Computed values

| crystal | symmetry | case | theory | remark | result |
|---|---|---|---|---|---|
| (110)-oriented Zn<sub>2</sub>Pd<sub>2</sub>Sc surface | C2/m | terminated by a half-occupied layer of Sc over Zn | r2SCAN meta-GGA | - | surface energy 1.55 J/m2 |
| Ba3Ru2IrO9 | R-3m | (0001) surface, ending in Ru over BaO3 | r2SCAN meta-GGA | - | work function 4.14 eV |
| Sn<sub>4</sub>Zn<sub>3</sub>BaO<sub>12</sub> | Im-3 | self-localized hole | r2SCAN meta-GGA | - | trapping energy 0.60 eV; level above valence band 1.34 eV; distortion energy 0.74 eV; hopping barrier 0.22 eV |
| (100)-oriented B1 RbF surface | - | terminated by RbF over RbF, from the bulk band edges | HSE06 hybrid DFT | - | electron affinity -0.44 eV |
| (100)-oriented pyrite-type ZnSe<sub>2</sub> surface | Pa-3 | terminated by Se over Zn, from the bulk band edges | r2SCAN meta-GGA | - | electron affinity 3.91 eV |
| sinoite (Si<sub>2</sub>N<sub>2</sub>O) | - | substitutional Al impurity at the Si site paired with a substitutional Al impurity at the Si site | r2SCAN meta-GGA | - | binding energy (positive if they attract) (Al_Si(0) + Al_Si(0) → Al_Si–Al_Si(0)) 0.15 eV; binding energy (positive if they attract) (Al_Si(-1) + Al_Si(0) → Al_Si–Al_Si(-1)) 0.18 eV; binding energy (positive if they attract) (Al_Si(-1) + Al_Si(-1) → Al_Si–Al_Si(-2)) -0.88 eV |
| GaHg<sub>2</sub>CuS<sub>4</sub> | I-4 | Cu antisite on the Hg site, 2b (0 0 0.5), allowed μ<sub>i</sub> giving the lowest defect E<sub>form</sub> | r²SCAN with HSE06 band edges | - | formation energy with Fermi level in mid gap 0.34 eV |
| (111)-oriented NbCuF<sub>6</sub> surface | Fm-3m | terminated by a half-occupied layer of Cu over 3 F | r2SCAN meta-GGA | - | surface energy 0.17 J/m2 |
| wurtzite GaN | P63mc | In on Ga's site next to Li on Ga's site | r2SCAN meta-GGA | - | lowest energy found relative to the nearest pair (charge -2, 4.5 Å apart) -0.05 eV |
| (001)-oriented Sc<sub>7</sub>AsS<sub>5</sub> surface | Cmcm | terminated by Sc over S | r2SCAN meta-GGA | - | work function 3.14 eV |
| (10-10)-oriented ZnCaGe surface | P-6m2 | terminated by a half-occupied layer of Ca over Zn<sub>2</sub>Ge | r2SCAN meta-GGA | - | work function 2.74 eV |
| zinc-blende ZnTe | - | interstitial Br diffusion, q = +1 | HSE06 hybrid DFT | The final single points moved r2SCAN's barrier by -0.15 eV, so it depends on the k-points, or on which electronic state a run finds; this method missed its lab check | migration barrier (in all three dimensions) 0.55 eV |
| (100)-oriented GeSe<sub>2</sub> surface | Ibam | terminated by Se over Ge | r²SCAN+rVV10 | - | tensile surface stress averaged over directions 0.0 N/m |
| Mg4VN4 | P-1 | (001) surface, ending in half a plane of Mg over N | r2SCAN meta-GGA | - | filled surface states above valence top 0.14 eV; tensile surface stress averaged over directions 0.7 N/m |
| (10-10)-oriented CuY<sub>3</sub>GeS<sub>7</sub> surface | P6<sub>3</sub> | terminated by a half-occupied layer of Cu over 2 S, from the bulk band edges | r2SCAN meta-GGA | - | ionization energy 5.68 eV |
| VZnAgO<sub>4</sub> | I-4 | substitutional Sr impurity at the Ag site | r²SCAN with HSE06 band edges | further charges may be stable | zero phonon line (hole capture at charge 0) 2.92 eV; relaxation energy (hole capture at charge 0) 0.65 eV; mean phonon energy (hole capture at charge 0) 77 meV; lower bound on the Huang Rhys factor (hole capture at charge 0) 8.4; classical barrier to nonradiative capture (hole capture at charge 0) 1.99 eV; emission peak if radiative (hole capture at charge 0) 2.27 eV |
| TiHfS<sub>6</sub> | Pm | - | HSE06 hybrid DFT | - | computed layer band gap 1.47 eV |
| YScSi<sub>2</sub>O<sub>7</sub> | C2/m | chemically disordered alloy | r2SCAN meta-GGA | - | mean nearest neighbour distances (Y–O) 2.26 Å; mean nearest neighbour distances (Sc–O) 2.14 Å |
| InMgYS<sub>4</sub> | Imma | interstitial H atom | r²SCAN with HSE06 band edges | - | transition level above valence band (+1/0) 1.70 eV; transition level below conduction band (+1/0) 0.02 eV |
| 2H-AlN | - | substitutional Ga impurity at the Al site paired with a substitutional Li impurity at the Al site | HSE06 hybrid DFT | shallow levels aren't counted | highest stable charge 1 e; lowest stable charge -2 e |
| (100)-oriented Ga<sub>4</sub>Ca<sub>3</sub>Ge<sub>2</sub> surface | C2/m | terminated by Ge over Ga | r2SCAN meta-GGA | - | work function 4.51 eV |
| (001)-oriented Ni<sub>2</sub>CaSi<sub>2</sub> surface | I4/mmm | terminated by Si over 2 Ni and, on the other side, terminated by Ca over Si | r2SCAN meta-GGA | - | mean surface energy 1.41 J/m²; mean tensile surface stress averaged over directions 0.2 N/m |
| rutile GeO2 | P42/mnm | As on Ge's site next to Si on Ge's site | r2SCAN meta-GGA | - | lowest energy found relative to the nearest pair (charge +1, 4.41 Å apart) 0.01 eV |
| (010)-oriented ErBa<sub>2</sub>Cl<sub>7</sub> surface | P2<sub>1</sub>/c | terminated by Cl over Er, from the bulk band edges | r²SCAN+rVV10 | 4f levels left out | electron affinity 2.47 eV |